Calculated properties

| Formula | Symmetry | Method | Result |
|---|---|---|---|
| Rh2Ge | Pnma | DFT (r2SCAN) | unscreened free-electron (Drude) plasma energy 3.01 eV; localized surface plasmon resonance quality factor −ε1/ε2 at 633 nm 0.16; absorptance averaged over the solar spectrum in the opaque limit 39 %; T_lum (film thickness 10 nm) 22 %; ⟨ε2^inter⟩ (800–2500 nm) 45 |
| CaBi | C2/m | r2SCAN+rVV10 | interband part of Im ε(ω) at a photon energy of 3 eV 11; interband part of Im ε(ω) at a photon energy of 5 eV 7.5 |
| Na2AcCrH8 | P-3m1 | DFT (r2SCAN) | zz component of the Cr electric-field-gradient tensor in its principal axis system -1.31 ×10²¹ V/m²; EFG asymmetry parameter η at the Cr site 0.03; magnitude of CQ(Cr) 4.76 MHz; highest NQR transition frequency for Cr 2.38 MHz |
| Mg2Pd3Sn3 | P63/mcm | DFT (r2SCAN) | interband part of Im ε(ω) at a photon energy of 0.5 eV 63; interband part of Im ε(ω) at a photon energy of 0.75 eV 53; interband part of Im ε(ω) at a photon energy of 1 eV 43; interband part of Im ε(ω) at a photon energy of 1.25 eV 37; interband part of Im ε(ω) at a photon energy of 1.5 eV 25; interband part of Im ε(ω) at a photon energy of 2 eV 23 |
| BaIn2Al2 | P4/nmm | DFT (r2SCAN) | mean Bader effective charge QB of Ba 1.22 e; mean Bader effective charge QB of In -0.92 e; mean Bader effective charge QB of Al 0.31 e |
| PbCdMn2F8 | Cmmm | r2SCAN+U | energy offset ΔE to the next same-spin valence band 0.02 eV |
| ZnNi2IrO6 | R3 | r2SCAN+U | m* of holes parallel to the (001) plane 3.2 m₀; mh* (∥ c) 1.5 m₀ |
| LiTlCeBr6 | P-31c | r2SCAN+rVV10 shifted to the HSE06 gap | calculated onset energy in excess of the band gap Eg 0.23 eV; threshold energy for direct absorption of 10 per micrometer 2.16 eV; coefficient of direct absorption for 589 nm light 4.6 per μm; η_max of an ideal 0.5 μm thick solar cell (direct transitions only) 21.7 % |
| Pt6Zn5In | Immm | DFT (r2SCAN) | volume per atom 15 Å³/atom |
| LiMgScF6 | P42nm | hybrid DFT (HSE06) | calculated bandgap 9.2 eV |
| BiSc6S3 | P21/m | DFT (r2SCAN) | per-atom electron population of the occupied Bi(6s) states 1.7; DOS-weighted average of E − EF over occupied Bi 6s states -11.44 eV; per-atom electron population of the occupied Bi(6p) states 3.9; DOS-weighted average of E − EF over occupied Bi 6p states -3.08 eV; per-atom electron population of the occupied Sc(3d) states 2.0; DOS-weighted average of E − EF over occupied Sc 3d states -2.16 eV |
| Sc4CoRh3 | Pmmm | DFT (r2SCAN) | 11 component of the elastic stiffness tensor in Voigt notation 236 GPa; 12 component of the elastic stiffness tensor in Voigt notation 93.0 GPa; 13 component of the elastic stiffness tensor in Voigt notation 89.8 GPa; 22 component of the elastic stiffness tensor in Voigt notation 213 GPa; 23 component of the elastic stiffness tensor in Voigt notation 94.0 GPa; 33 component of the elastic stiffness tensor in Voigt notation 212 GPa |